Compound	System	Method	Remark	Result
O vacancy–H complex near the amorphous Al2O3/bixbyite In2O3(001) interface	0.0 angstroms inside the Al2O3 (amorphous) from interface 2	HSE06 hybrid DFT	one site in one model; includes a wider rearrangement of the stack; a lower structure may be missing; the passivant doesn't stay bonded at the defect; not checked against measurements	energy change on passivation, with atoms drawn from or returned to molecular H2 and the Fermi energy at the bandgap center of bixbyite-phase In2O3 (negative if energy is released) -1.83 eV
N dangling-bond site backed by two Si with H added, close to the Si3N4/polar-GaN interfaces	Si3N4/GaN interface #1 (Ga-polar, (0001)), 5.4 Å on the amorphous Si3N4 side	r2SCAN meta-GGA	one site in one model; a lower structure may be missing; not checked against measurements	passivation reaction energy relative to H2 molecules, with the Fermi level at GaN midgap (negative if exothermic) -2.30 eV
V_N–H complex near the Si(001)/Si2N2O interface	located in Si, interface 1 at a distance of 0.2 Å	HISS	one site in one model; the defect moves or rebonds away from this site; includes a wider rearrangement of the stack; not checked against measurements	energy change on passivation, with atoms exchanged with H2 molecules and the Fermi level at the centre of the silicon band gap (negative if energy is released) -0.76 eV
V_O + 2H defect close to the orthorhombic Hf0.5Zr0.5O2(100)/amorphous Al2O3 interface	0.7 angstroms inside the Al2O3 (amorphous) from interface 1	r2SCAN meta-GGA	one site in one model; a lower structure may be missing; not checked against measurements	reaction energy for defect passivation by H2 molecules (negative for exothermic), Fermi level at gap centre of orthorhombic-phase Hf0.5Zr0.5O2 -0.03 eV
Si vacancy holding 3 added H near the SiO2-on-Si(001) interface (model 2)	located in Si, interface 1 at a distance of 2.7 Å	HISS	one site in one model; includes a wider rearrangement of the stack; not checked against measurements	energy change on passivation, with atoms exchanged with H2 molecules and the Fermi level at the centre of the silicon band gap (negative if energy is released) -2.42 eV
N on C's site with added H near the interface of nitrided SiO2 on the polar faces of 4H-SiC	3.8 Å into 4H-SiC from interface 1, Si face (0001) of 4H-SiC against nitrided SiO2	r2SCAN meta-GGA	one site in one model; not checked against measurements	ΔE_rxn of passivation by atom exchange with molecular H2 (< 0 if exothermic, mid-gap Fermi level in 4H-SiC) 1.65 eV
P on Si's site with added H near the interface of HfSiO4 on Si(001)	3.2 Å into the Si from interface 1, the upper (001) face of Si against HfSiO4	HISS	one site in one model; its depth differs with its charge; not checked against measurements	energy change on passivation, with atoms exchanged with H2 molecules and the Fermi level at the centre of the silicon band gap (negative if energy is released) 0.24 eV
regular Si–Si bond carrying 2 additional H atoms, near the SiO2/Si-strained Si0.75Ge0.25(001) interface	Si0.75Ge0.25 side of interface 1, d = 1.6 Å	HISS	one site in one model; includes a wider rearrangement of the stack; its depth differs with its charge; not checked against measurements	passivation reaction energy relative to H2 molecules, with the Fermi level at Si0.75Ge0.25 midgap (negative if exothermic) 0.08 eV
an O vacancy with added H near the interface of HfO2 on Ge(001)	0.4 Å into the amorphous HfO2 from interface 1, the upper (001) face of Ge against HfO2	HISS	one site in one model; the passivant doesn't stay bonded at the defect; includes a wider rearrangement of the stack; not checked against measurements	energy change on passivation, with atoms exchanged with H2 molecules and the Fermi level at the centre of the germanium band gap (negative if energy is released) -1.25 eV
an O vacancy with added H near the interface of orthorhombic Hf0.5Zr0.5O2(100) on amorphous SiO2	5.7 Å into the amorphous SiO2 from interface 1	HSE06 hybrid DFT	one site in one model; includes a wider rearrangement of the stack; not checked against measurements	reaction energy for defect passivation by H2 molecules (negative for exothermic), Fermi level at gap centre of orthorhombic-phase Hf0.5Zr0.5O2 -0.16 eV
B on Si's site with added H near the interface of pseudomorphic Si0.75Ge0.25 on Si(001)	3.4 Å into the Si0.75Ge0.25 from interface 1	HSE06 hybrid DFT	one site in one model; not checked against measurements	passivation reaction energy relative to H2 molecules, with the Fermi level at Si0.75Ge0.25 midgap (negative if exothermic) 0.71 eV
O dangling bond (back-bonded to two Hf atoms) with added H near the amorphous HfO2/monolayer MoS2 interface	1.2 angstroms inside the HfO2 (amorphous) from interface 1	r2SCAN+rVV10	one site in one model; a lower structure may be missing; not checked against measurements	passivation reaction energy (negative if exothermic) exchanging atoms with H2 molecules at a Fermi level at mid-gap of monolayer MoS2 -1.93 eV
Al on Ga's site with added H near the interface of amorphous Al2O3 on β-Ga2O3(-201)	7.0 Å deep, β-Ga2O3 side of interface 1	r2SCAN meta-GGA	one site in one model; its depth differs with its charge; not checked against measurements	passivation reaction energy (negative if exothermic) exchanging atoms with H2 molecules (Fermi level at mid-gap of β-Ga2O3) -0.62 eV
Ga vacancy with added 3 H near the interface of pseudomorphic Al0.25Ga0.75N on GaN(0001)	4.2 Å into the Al0.25Ga0.75N from interface 1, the Ga face, (0001), of GaN against Al0.25Ga0.75N	r2SCAN meta-GGA	one site in one model; not checked against measurements	passivation reaction energy relative to H2 molecules, with the Fermi level at GaN midgap (negative if exothermic) -6.59 eV